Calculations on IrPd4In5 [Cmmm, no. 65] with r²SCAN yield a shear modulus of elasticity of 27 GPa and an elastic modulus of 75 GPa.
With r²SCAN, we obtain for Ba2AgIn3 [Cm, no. 8] a shear modulus of elasticity of 17 GPa and an elastic modulus of 45 GPa.
With r²SCAN, we obtain for Ca2Zr4Ru3O2 [I4/mmm, no. 139] a shear modulus of elasticity of 70 GPa and an elastic modulus of 181 GPa.
Calculations on Sc3SbTe3 [Pm-3m, no. 221] with r²SCAN+rVV10 yield a shear modulus of elasticity of 37 GPa and an elastic modulus of 93 GPa.
Calculations on Nd2O2(CN2) [P-3m1, no. 164] with r²SCAN+D4 yield a shear modulus of elasticity of 21 GPa and an elastic modulus of 60 GPa.
With r²SCAN, we obtain for HfAl8C7 [R3m, no. 160] a shear modulus of elasticity of 100 GPa and an elastic modulus of 251 GPa.
With r²SCAN, we obtain for CsGdRu4Si4 [P4/mmm, no. 123] a shear modulus of elasticity of 38 GPa and an elastic modulus of 96 GPa.
With r²SCAN, we obtain for Be2GeSiN4 [Pc] a shear modulus of elasticity of 171 GPa and an elastic modulus of 409 GPa.